Simulation summary

We ran N12 on the (100) surface of RbTl2F7 (Cmmm) (6.9 Å film) and found that its calculated min. direct gap is 2.873 eV.
When the (001) surface of BaAgSi (P213) (10.2 Å film) is calculated with TASK, the E_vac − EF is 2.88 eV.
When the point defect Nb_{Ta} in FeTaGe (P6₃mc) (1 in 12) is calculated with DFT-HSE06, the near-Fermi-level density of states (DOS, window half-width ≈ 0.4 eV) is 0.299 states/eV per atom, the spin polarisation of the electronic states near the Fermi level is -24.06 %, the total spin magnetic moment of the cell is 22.8 Bohr magnetons and the maximum atom-resolved spin moment is 2.510 Bohr magnetons.
We ran DFT (LDA) on the point defect Hf_{Ta} in Ga₂CuTa (P4/mmm) (1 in 8) (remark: doubtful: it includes the strain energy of another functional's geometry) and found that its substitution energy is -0.99 eV.